* Ta3Sn (Pm-3n): rev-vdW-DF2 electronic DOS in a window of about ±0.4 eV centered on the Fermi energy 1.003 states/eV per atom
* Cr3Au5 (Cmmm), substitutional Cu on the Cr site (Cu(Cr)) (8-fold site), 16.7% Cu-doped: HSE06 (remark: not the ground state) electronic DOS in a window of about ±0.4 eV centered on the Fermi energy 0.287 states/eV per atom, spin polarization near the Fermi level 6.37 %, net spin magnetisation per cell 22.82 Bohr magnetons, largest atomic spin magnetic moment 4.151 Bohr magnetons
* CuGa4AlO8 (F-43m), neutral H interstitial (H(i)), periodic cell with 28 atoms: MVS (remark: doubtful: a missing or small moment may come from starting with too little spin, or none) electronic DOS in a window of about ±0.4 eV centered on the Fermi energy 0.261 states/eV per atom
* ScHfGa6 (P4/mmm), neutral antisite Hf on the Sc sublattice (Hf(Sc)), periodic cell with 32 atoms: r2SCAN (remark: doubtful) electronic DOS in a window of about ±0.4 eV centered on the Fermi energy 0.315 states/eV per atom
* rhombohedral Bi (R-3m), Ge on a lattice site (Ge(Bi)), 1 in every 32 substituted: PBEsol (remark: doubtful) electronic DOS in a window of about ±0.4 eV centered on the Fermi energy 0.318 states/eV per atom
* CoNi3Al4 (Cmmm): r2SCAN electronic DOS in a window of about ±0.4 eV centered on the Fermi energy 0.378 states/eV per atom, spin polarization near the Fermi level -10.86 %, largest atomic spin magnetic moment 1.061 Bohr magnetons
* ScHf2Pt2 (P4/mbm), Ti substituting for Sc, 1 in 6: WC electronic DOS in a window of about ±0.4 eV centered on the Fermi energy 0.964 states/eV per atom
* Hf3NiGe2 (Pnma): HSEsol electronic DOS in a window of about ±0.4 eV centered on the Fermi energy 0.405 states/eV per atom
* HgGeTe (P3m1), neutral vacancy on the Hg sublattice (V(Hg)), periodic cell with 27 atoms: r2SCAN-L electronic DOS in a window of about ±0.4 eV centered on the Fermi energy 0.110 states/eV per atom
* Ca2PdAl3 (R-3m), neutral antisite Al on the Ca sublattice (Al(Ca)), periodic cell with 24 atoms: HSE06 electronic DOS in a window of about ±0.4 eV centered on the Fermi energy 0.381 states/eV per atom
* Al4Hf2NbC6 (R-3m), substitutional In on the Al site (In(Al)) (4-fold site), 1 in every 16 substituted: PBEsol electronic DOS in a window of about ±0.4 eV centered on the Fermi energy 0.187 states/eV per atom
* Cu2CoGeO5 (C2/m): MS-PBEl electronic DOS in a window of about ±0.4 eV centered on the Fermi energy 0.247 states/eV per atom, spin polarization near the Fermi level -71.21 %, largest atomic spin magnetic moment 2.675 Bohr magnetons
* Pd5Au6 (C2/m), substitutional Cd on the Pd site (Cd(Pd)) (next to 6 Au and 6 Pd), 1 in every 15 substituted: HSE12 electronic DOS in a window of about ±0.4 eV centered on the Fermi energy 0.278 states/eV per atom
* Nb3W9S16Cl2Te6 (Cm), dopants on mutually distant sites: HSE06+D3(BJ) electronic DOS in a window of about ±0.4 eV centered on the Fermi energy 0.173 states/eV per atom
* Pb2FeNbO6 (Amm2): PBEsol (remark: not the ground state) electronic DOS in a window of about ±0.4 eV centered on the Fermi energy 0.260 states/eV per atom, spin polarization near the Fermi level -45.60 %, largest atomic spin magnetic moment 3.202 Bohr magnetons; vs expt.: PbFe0.5Nb0.5O3 (alloy, rhombohedral perovskite, R3): ordered moment 2.55 μB (polycrystal, for Fe, 4.2 K, neutron diffraction)
* MnPdNiAu (I-4m2), substitutional Ga on the Ni site (Ga(Ni)), 1 in every 8 substituted: r2SCAN (remark: doubtful) electronic DOS in a window of about ±0.4 eV centered on the Fermi energy 0.569 states/eV per atom, spin polarization near the Fermi level -6.23 %, largest atomic spin magnetic moment 4.173 Bohr magnetons
* BaRhPdBi2 (P-1), Sb substituting for Bi (5-fold site), 1 in 12: r2SCAN+SOC electronic DOS in a window of about ±0.4 eV centered on the Fermi energy 0.583 states/eV per atom
* ZrPtIn5 (P4/mmm), Cu substituting for Pt, 1 in 4: HSE06 electronic DOS in a window of about ±0.4 eV centered on the Fermi energy 0.386 states/eV per atom
* Rh4Sn5 (Fmmm), neutral Rh vacancy (site 3 of 3), 36-atom cell: BEEF-vdW electronic DOS in a window of about ±0.4 eV centered on the Fermi energy 0.444 states/eV per atom
* SnGe3Si (R3m): OFR2 electronic DOS in a window of about ±0.4 eV centered on the Fermi energy 0.053 states/eV per atom
* Pd2Ni2GeSi (P4mm), substitutional Au on the Ni site (Au(Ni)), 1 in every 8 substituted: TASK electronic DOS in a window of about ±0.4 eV centered on the Fermi energy 0.277 states/eV per atom
* Zr4N3 (C2/m): r2SCAN electronic DOS in a window of about ±0.4 eV centered on the Fermi energy 0.364 states/eV per atom
* Mg5IrPd4 (P4/mmm), substitutional Ni on the Ir site (Ni(Ir)), 1 in every 4 substituted: r2SCAN electronic DOS in a window of about ±0.4 eV centered on the Fermi energy 0.286 states/eV per atom
* PtNi2B (Cmcm): r2SCAN+rVV10 electronic DOS in a window of about ±0.4 eV centered on the Fermi energy 0.662 states/eV per atom
* Pt2Si (P31m), substitutional Fe on the Si site (Fe(Si)) (9-fold site), 1 in every 9 substituted: HSE06 electronic DOS in a window of about ±0.4 eV centered on the Fermi energy 0.197 states/eV per atom, spin polarization near the Fermi level 6.29 %, net spin magnetisation per cell 4.555 Bohr magnetons, largest atomic spin magnetic moment 3.787 Bohr magnetons
* Cu4Zn3 (I4/mmm), Mg substituting for Zn (next to 6 Cu and 8 Zn), 1 in 15: WC electronic DOS in a window of about ±0.4 eV centered on the Fermi energy 0.260 states/eV per atom
* YPd5Si (P4/mmm), substitutional Au on the Pd site (Au(Pd)) (12-fold site), 1 in every 20 substituted: HISS electronic DOS in a window of about ±0.4 eV centered on the Fermi energy 0.147 states/eV per atom
* Rh2Ga2Ge (P-3m1), neutral H interstitial (H(i)), periodic cell with 30 atoms: HISS electronic DOS in a window of about ±0.4 eV centered on the Fermi energy 0.298 states/eV per atom
* AlB2-type YB2 (P6/mmm), substitutional Cd on the Y site (Cd(Y)), 1 in every 8 substituted: r2SCAN electronic DOS in a window of about ±0.4 eV centered on the Fermi energy 0.251 states/eV per atom
* Cu6Zn5Ge (P2/m): OFR2 electronic DOS in a window of about ±0.4 eV centered on the Fermi energy 0.252 states/eV per atom
* Ga3B5N4As4 (Cm): PBEsol (remark: doubtful) electronic DOS in a window of about ±0.4 eV centered on the Fermi energy 0.117 states/eV per atom
* MgSc4Ir2Cu (R-3m), neutral Ir-on-Sc antisite (next to 1 Cu, 4 Ir, 3 Mg and 6 Sc), 32-atom cell: r2SCAN+SOC electronic DOS in a window of about ±0.4 eV centered on the Fermi energy 0.585 states/eV per atom